First-principles data

compound & space group & system & functional & remark & result \\
\hline
rhombohedral Cd$_{3}$HgSb$_{4}$As$_{4}$ & R3m, no. 160 & (0001) plane strained biaxially by +1.5% & DFT-HSE06 & - & density of states within about 0.4 eV of the Fermi energy 0.339 states/eV per atom; average in-plane stress (σ$_{xx}$ + σ$_{yy}$)/2 (tensile > 0) 0.961 GPa \\
monoclinic In$_{2}$CuGa$_{3}$O$_{6}$ & C2/m, no. 12 & - & DFT-r2SCAN & - & density of states within about 0.4 eV of the Fermi energy 0.205 states/eV per atom \\
monoclinic Zr$_{2}$ScFe$_{3}$Pt$_{6}$ & C2/m, no. 12 & - & DFT-r2SCAN & - & density of states within about 0.4 eV of the Fermi energy 0.423 states/eV per atom; spin polarisation of the electronic states near the Fermi level -62.19 %; highest phonon frequency at q = 0 for the cell used in the calculation 262.4 1/cm; maximum site-projected spin moment 2.808 μB; ΔH$_{mix}$ relative to ScFePt$_{2}$ (P4/mmm) and ZrFePt$_{2}$ (P4/mmm) -7.904 meV/atom \\
Sn4Se5S & P2/m & - & r²SCAN+D3(BJ) & - & density of states within about 0.4 eV of the Fermi energy 0.363 states/eV per atom; highest phonon frequency at q = 0 for the cell used in the calculation 219.4 1/cm; ΔH$_{mix}$ relative to Sn$_{2}$Se$_{3}$ (R-3m) and Sn$_{2}$S$_{3}$ (R-3m) 0.215 meV/atom \\
SrAgCuSi2 & F222 & - & LAK & - & density of states within about 0.4 eV of the Fermi energy 0.313 states/eV per atom \\
tetragonal ScMnAu$_{4}$ & P4/mmm, no. 123 & - & TPSS & - & density of states within about 0.4 eV of the Fermi energy 0.364 states/eV per atom; spin polarisation of the electronic states near the Fermi level 1.74 %; maximum site-projected spin moment 3.970 μB \\
tetragonal ScCo$_{2}$Ag & P4/mmm, no. 123 & - & DFT-HSE06 & doubtful: it relaxed to a cell whose proportions differ from the given one's by over 8% & density of states within about 0.4 eV of the Fermi energy 0.443 states/eV per atom; spin polarisation of the electronic states near the Fermi level -9.75 %; highest phonon frequency at q = 0 for the cell used in the calculation 262.4 1/cm; maximum site-projected spin moment 1.869 μB \\
monoclinic Ti$_{5}$In & P2/m, no. 10 & - & DFT-HSE06 & - & density of states within about 0.4 eV of the Fermi energy 0.866 states/eV per atom \\
monoclinic Zn$_{2}$HgGe$_{3}$As$_{6}$ & C2, no. 5 & - & optPBE-vdW & - & density of states within about 0.4 eV of the Fermi energy 0.188 states/eV per atom \\
Pt1 Ru1 Si4 Ti4 & C2/m & - & vdW-DF-cx & - & density of states within about 0.4 eV of the Fermi energy 0.733 states/eV per atom; ΔH$_{mix}$ relative to Ti$_{2}$RuSi$_{2}$ (Immm) and Ti$_{2}$PtSi$_{2}$ (Immm) 3.596 meV/atom \\
monoclinic Ga$_{3}$PNSb & Cm, no. 8 & - & DFT-r2SCAN & - & density of states within about 0.4 eV of the Fermi energy 0.128 states/eV per atom; highest phonon frequency at q = 0 for the cell used in the calculation 559.3 1/cm \\
trigonal TaSi$_{5}$C$_{6}$ & P3m1, no. 156 & - & rSCAN & - & density of states within about 0.4 eV of the Fermi energy 0.155 states/eV per atom \\